At the SCAN level, Pb3SnTeSSe2 in C2/m shows a theoretical E_gap of 0.39 eV.
According to DFT (PBEsol), a neutral Cd vacancy in MgCd2SSe2 in Immm (30-atom cell, from the pure elements) has a formation enthalpy of 2.32 eV.
According to HISS, the Ge5S2SeTe2 (010) surface in Cm (thickness t = 7.9 Å) has a theoretical minimum vertical band gap of 1.083 eV.
According to PET-OMAD-S (machine-learned potential), the point defect W_Al (q = 0) (next to 6 Al and 6 Ti) in Ti3WAl2C2 in P3m1 (32 atoms per supercell, pure elements as reference) has a formation enthalpy of 1.85 eV.